{"formula": "Y4CuZn", "sg": "P4/mmm", "xc": "r2SCAN+D3(BJ)+SOC", "enthalpy of formation [eV/atom]": -0.18}
{"formula": "La2PdAgGe2", "sg": "P-6m2", "xc": "DFT-r2SCAN", "enthalpy of formation [eV/atom]": -0.86}
{"formula": "Ti2CuGe", "sg": "P4/mmm", "xc": "DFT-HSE06", "enthalpy of formation [eV/atom]": -0.38}
{"formula": "SrNi2Zn3", "sg": "P6/mmm", "xc": "DFT-r2SCAN", "enthalpy of formation [eV/atom]": -0.22}
{"formula": "CdSb2", "sg": "Pna21", "xc": "DFT (LDA)", "enthalpy of formation [eV/atom]": 0.04}
{"formula": "WAg8", "sg": "I4/mmm", "xc": "SevenNet-l3i5 (machine-learned potential)", "enthalpy of formation [eV/atom]": 0.38}
{"formula": "Ta4C2PS", "sg": "P-6m2", "xc": "DFT (LDA)", "remark": "doubtful: it includes the strain energy of another functional's geometry", "enthalpy of formation [eV/atom]": -0.89}
{"formula": "Ti2CoNi3Al6", "sg": "I4mm", "xc": "MACE-MPA-0 (machine-learned potential)", "enthalpy of formation [eV/atom]": -0.57}